Simulation summary

W₂MoPt (Pmmm) / DFT-HSE06 / volume 15.5 Å³ per atom
LiBeSb (P4/nmm) / PBEsol+SOC / calculated band gap 0.00 eV
Hf₅Sc₃In (Fmm2) / r2SCAN-L / calculated band gap 0.00 eV
HfTiSe4 (C2/c) / DFT-HSE06 / calculated band gap 0.55 eV
Na₂TlInBr₄ (P2/m) / DFT-r2SCAN / hole mass (harmonic mean over directions) 0.843 m_e
K3GeSe3 (C2/m), -2.4% biaxial strain in the (010) plane / GLLB-SC / calculated smallest direct gap 3.415 eV
RuNO₂F₆ (Cmmm), under 3 GPa pressure / r2SCAN+rVV10 / net magnetic moment 0.30 μB per atom
In₄Si₃GeO₁₄ (P1) / DFT-HSE06 / calculated band gap 4.41 eV